{"formula": "Sc(Me-amd)Cp2 adsorbed on Al/Sc-terminated Al3Sc(111) precovered with 3.4 C2H5 per nm²", "case": "2.03 nm² cell, Me-amd: N,N'-dimethylacetamidinate", "xc": "rev-vdW-DF2", "longest Sc-N bond length within the adsorbate [Å]": 2.20, "longest C-N bond length within the adsorbate [Å]": 1.45, "longest Sc-C bond length within the adsorbate [Å]": 2.60, "longest C-C bond length within the adsorbate [Å]": 1.51}